DFT results

- GaN(0001), with H on three in four of the top Ga atoms, recoil ejection of N from the surface, PKA: N with 4 N–Ga bonds to the surface, depth from topmost atom: 2.31 Å, E_PKA = 11.93 eV, direction: outward normal, cell: 1.05 nm², temperature: 0 K, one trajectory: r2SCAN molecular dynamics greatest force pulling the N back 5.86 eV/Å, rise of the N at the greatest force 1.60 Å, angle of its flight from the normal (as the N comes clear) 49 degrees, kinetic energy of its lateral motion (as the N comes clear) 0.47 eV, kinetic energy of the slab (as the N comes clear) 2.29 eV, largest displacement in the slab (as the N comes clear) 0.64 Å